{"compound": "trigonal C4Si2TaV5", "space_group": "P-3m1", "method": "PET-OMat-S (machine-learned potential)", "E_form [eV/atom]": -0.6}
{"compound": "orthorhombic platinum nickel silicide (PtNi3Si4)", "space_group": "Amm2", "method": "r²SCAN", "remark": "doubtful: it includes the strain energy of another functional's geometry", "E_form [eV/atom]": -0.4}
{"compound": "Ni3Al4", "space_group": "C2/m", "method": "GGA-PBEsol", "E_form [eV/atom]": -0.5}
{"compound": "tetragonal titanium niobium oxide (TiNbO4)", "space_group": "I-4m2", "method": "GGA-PBEsol", "remark": "doubtful: it includes the strain energy of another functional's geometry", "E_form [eV/atom]": -2.9}